First-principles data

Within r2SCAN meta-GGA, the (010) surface of FeTa2O6 in C2/m (3.8 Å film) is found to have an average nearest-neighbor distance ⟨dNN⟩ of 1.860 Å, a z_max − z_min of the slab's atomic positions of 2.218 Å and a shortest nearest-neighbor distance of 1.811 Å. Within rVV10, ordered Cd0.5Zn0.5Sn3O4 in Pm is found to have a N(E) within ~0.4 eV of EF of 0.141 states/eV per atom.